Compound & Symmetry & System & Theory & Remark & IP [eV] \\
\hline
Cd$_{2}$MgSe$_{4}$Zn(11$\bar{2}$0) surface & P3m1 & thickness t = 8.4 Å & r²SCAN & - & 6.2 \\
ClOTl & - & S at the Cl position (S$_{Cl}$) in a sheet, 1-in-8 replacement & r²SCAN & doubtful & 7.5 \\
CdPb$_{2}$Se$_{3}$(10$\bar{1}$0) surface & P$\bar{3}$m1 & thickness t = 7.3 Å & r²SCAN & - & 5.1 \\
AlGa$_{2}$InO$_{6}$(001) surface & C2/c & thickness t = 7.8 Å & HISS & - & 8.0 \\
Hg$_{4}$MgSeTe$_{4}$(100) surface & Imm2 & thickness t = 6.8 Å & AM05 & - & 5.0 \\
BeSe$_{2}$Zn(010) surface & Pmc2$_{1}$ & thickness t = 6.6 Å & TASK & - & 6.0 \\
Hf$_{2}$S$_{4}$Se$_{2}$Zr & - & neutral Se vacancy (V$_{Se}$) (next to 1 Hf and 2 Zr) in a sheet, supercell of 27 atoms & HSE06 & - & 5.0 \\
Cs2LiSb & Cmcm & (010) surface, 13.1 Å film & GGA-PBEsol & - & 2.6 \\
CaCl$_{6}$SbTl(11$\bar{2}$0) surface & P312 & thickness t = 14.0 Å & HSE06 & - & 7.2 \\
As$_{2}$O$_{3}$ & C2 & two-dimensional structure, 2-layer slab & HSE12s & - & 6.8 \\
CaGaLiN$_{2}$(010) surface & P2$_{1}$/c & thickness t = 13.8 Å & PBEsol+D3 & - & 3.8 \\
FO$_{3}$PSn & P2$_{1}$/c & two-dimensional structure, 2-layer slab & vdW-DF-cx & - & 6.6 \\